Calculations on a film of Ru on AlGaN2(10-10) with r2SCAN with HSE06 band edges (remark: this method failed its lab check) yield a Schottky barrier to the valence band of 2.00 eV. Calculations on a Hf atom occupying an Al lattice site next to a Hf atom occupying an Al lattice site in rhombohedral LaAlO3 with PBE0 (remark: the host may rearrange around Hf_Al–Hf_Al(0); the host may rearrange around Hf_Al–Hf_Al(-1)) yield a trap level Et − Ev (0/-) of 5.77 eV. With r2SCAN with HSE06 band edges, we obtain for a Cr atom occupying a Hf lattice site in HfZr3O8 in I-42m, #121 (in the growth that favours it most) a formation energy ΔEf with the Fermi level at the center of the bandgap of 0.76 eV. With r2SCAN meta-GGA, we obtain for Sr6PdCu in R-3, #148 a relative change in magnetic moment per unit volumetric strain, (dM/M)/(dV/V) of -0.17. With r2SCAN meta-GGA, we obtain for Ag3PbBr2F6 in C2/m, #12 a Curie transition temperature of 29 K, a T_ord (mean field) of 36 K, a paramagnetic Curie–Weiss temperature of 36 K, a magnon bandwidth of 34 meV, a spin-wave stiffness coefficient of 210 meV Å² and a magnetic exchange stiffness (Aex) of 0.30 pJ/m. With r2SCAN+rVV10, we obtain for the Mössbauer hyperfine parameters of 197Au in La3AuN in P4/mbm, #127 a Mössbauer quadrupole splitting of gold of -1.41 mm/s, an electric field gradient (EFG) Vzz at gold nuclei of -12.6 ×10²¹ V/m² and a quadrupole asymmetry parameter for gold of 0.59. Calculations on PrCrO4 in I4_1/amd, #141 with r2SCAN+U shifted to the HSE06 gap (remark: 4f levels left out) yield a theoretical blueshift of the absorption onset from the bandgap of 0.13 eV, a threshold energy for direct absorption of 10 per micrometer of 4.25 eV, a direct optical absorption coefficient α at λ = 589 nm of 0.00 per μm and a theoretical maximum power conversion efficiency of a 0.5 μm thick solar cell from direct absorption of 7.3 %. With r2SCAN+SOC, we obtain for NbVRhPt in Pmmm, #47 a magnetic anisotropy constant K of 0.22 MJ/m³ and an E_MCA of 0.082 meV per magnetic atom. With r2SCAN+SOC, we obtain for free holes in Rb2Si2O5 in C2/c, #15 (remark: The holes are so heavy that they may hop rather than move in bands, which the calculation assumes) an absolute Seebeck coefficient S(T = 300 K) at doping level N = 1e+21 cm⁻³ of 128 μV/K. With r2SCAN meta-GGA, we obtain for NaYP2O7 in P2_1, #4 (at 300 K) a lattice thermal conductivity κL in the a direction of 1.5 W m⁻¹ K⁻¹, a lattice contribution to the b-axis thermal conductivity of 1.3 W m⁻¹ K⁻¹ and a phonon thermal conductivity parallel to c of 1.1 W m⁻¹ K⁻¹. With r2SCAN meta-GGA, we obtain for CaTaIr in P4/nmm, #129 an electric field gradient (EFG) Vzz at iridium nuclei of -14.8 ×10²¹ V/m², a quadrupole asymmetry parameter for iridium of 0.00, an Ir quadrupolar coupling magnitude of 292 MHz and a highest nuclear quadrupole resonance frequency of iridium of 146 MHz. Calculations on AlAsO4 in I-4, #82 (at 600 K) with r2SCAN meta-GGA yield a lattice thermal conductivity κL in the a direction of 7.6 W m⁻¹ K⁻¹, a lattice contribution to the b-axis thermal conductivity of 7.6 W m⁻¹ K⁻¹ and a phonon thermal conductivity parallel to c of 4.7 W m⁻¹ K⁻¹. Calculations on the Mössbauer hyperfine parameters of 193Ir in SrIrTeO6 in P312, #149 with r2SCAN meta-GGA yield a Mössbauer quadrupole splitting of iridium of -4.82 mm/s, an electric field gradient (EFG) Vzz at iridium nuclei of -30.8 ×10²¹ V/m² and a quadrupole asymmetry parameter for iridium of 0.31. With r2SCAN+rVV10, we obtain for the 193Ir Mössbauer spectrum of RbPbIrBr6 in P-31c a Mössbauer quadrupole splitting of iridium of 0.27 mm/s, an electric field gradient (EFG) Vzz at iridium nuclei of 1.74 ×10²¹ V/m² and a quadrupole asymmetry parameter for iridium of 0.00. With r2SCAN meta-GGA, we obtain for the Mössbauer hyperfine parameters of 197Au in Sr2RhAuAl4 in Amm2, #38 a Mössbauer quadrupole splitting of gold of 2.14 mm/s, an electric field gradient (EFG) Vzz at gold nuclei of 19.4 ×10²¹ V/m² and a quadrupole asymmetry parameter for gold of 0.50. With r2SCAN meta-GGA, we obtain for Cr3Pd2 in C2/m an electronic density of states at the Fermi level N(EF) of 0.60 per eV per atom. With r2SCAN meta-GGA, we obtain for BaAuGe in P-6m2, #187 an Au quadrupolar coupling magnitude of 393 MHz and a highest nuclear quadrupole resonance frequency of gold of 196 MHz. Calculations on Mn on Er's site in ErPO4 in I41/amd (in the growth that favours it most) with r2SCAN with HSE06 band edges yield an E_form at the VBM (q = +2) of 1.37 eV, an E_form at the VBM (q = +1) of 0.89 eV and an E_form at the VBM (q = 0) of 1.54 eV. Calculations on Mn in Cmcm, #63 with r2SCAN meta-GGA yield a paramagnetic Curie–Weiss temperature of -2070 K. Calculations on N on Te's site in marcasite FeTe2 in Pnnm with r2SCAN with HSE06 band edges yield a number of unpaired electrons per defect of charge -1 of 2. With r2SCAN meta-GGA, we obtain for Y2Ir3Ge in P6_3/mmc, #194 an electric field gradient (EFG) Vzz at iridium nuclei of -21.3 ×10²¹ V/m², a quadrupole asymmetry parameter for iridium of 0.80, an Ir quadrupolar coupling magnitude of 421 MHz and a highest nuclear quadrupole resonance frequency of iridium of 232 MHz. With r2SCAN+rVV10, we obtain for arsenene monolayer supported on Sn(100) a shift of the vacuum level caused by the 2D overlayer of 0.125 eV. Calculations on a Tm atom occupying a Bi lattice site in α-Bi2Mo3O12 (site 4e at 0.26 0.63 0.76, in the growth that favours it most) with r2SCAN with HSE06 band edges (remark: further charges may be stable) yield an E_form at the VBM (q = 0) of 0.43 eV. With r2SCAN+U+rVV10, we obtain for K2EuCuCl6 in P-1 a convex hull distance ΔE_hull of 38 meV atom⁻¹, a total density of states (TDOS) at EF of 0.41 per eV per atom, an unrenormalised electronic heat capacity coefficient of 9.6 mJ/(mol K²) and a theoretical density of 3.19 g/cm^3. Calculations on Ti3VCo2 in P4/mmm with r2SCAN meta-GGA yield a 44 component of the elastic stiffness tensor in Voigt notation of 47.2 GPa and a 66 component of the elastic stiffness tensor in Voigt notation of 58.9 GPa. With r2SCAN+SOC, we obtain for Ca2CoIr2 in Immm, #71 a local orbital moment on Co with [1 0.09 0] as the spin quantisation axis of 0.059 Bohr magnetons. With r2SCAN with HSE06 band edges, we obtain for S on the N site in La5O2NS4 in C2/m, #12 (in the growth that favours it most) (remark: further charges may be stable) an E_form at the VBM (q = +1) of -1.25 eV and an E_form at the VBM (q = 0) of 0.98 eV. With r2SCAN with HSE06 band edges, we obtain for W on Nb's site in MgNb2O6 in Pbcn (in the growth that favours it most) (remark: further charges may be stable) a formation energy ΔEf with the Fermi level at the center of the bandgap of -0.95 eV. With r2SCAN with HSE06 band edges, we obtain for a Ti atom occupying an Al lattice site in SrAl4O7 in C2/c, #15 (site 8f at 0.17 0.09 0.79, in the growth that favours it most) a formation energy ΔEf with the Fermi level at the center of the bandgap of -0.15 eV. Calculations on monolayer MoS2 on Ir(110) with r2SCAN+rVV10 yield a shift of the vacuum level caused by the 2D overlayer of 0.024 eV. Calculations on electrons in InS in P-6m2 with r2SCAN+SOC yield a (PF/τ)_max (900 K) of 23 ×10¹⁰ W/(m K² s). With HSE06+SOC, we obtain for electrons as charge carriers in orthorhombic La2Ti2O7 in Cmc2_1, #36 a highest power factor normalised by the relaxation time at 300 K with a Seebeck coefficient of magnitude no less than 100 microvolts per K of 5.3 ×10¹⁰ W/(m K² s).